compound & space group & system & functional & result \\
\hline
Zr2BaSrO6 & #25 & - & HSE06@PBE & calculated min. direct gap 5.401 eV \\
ordered Ge1.5Si1.5N4 & #174 & under uniaxial strain of +3% in the [0001] direction & PBE0@PBE & calculated VBM–CBM gap 5.14 eV \\
Hg2Mn3O8 & C2/m & - & CHGNet 0.3.0 (machine-learned potential) & atomic volume 12.5 Å^3/atom \\
PbTi3 & #194 & under biaxial strain of +1.2% in the (0001) plane & EAM (force field) & atomic volume 22.4 Å^3/atom \\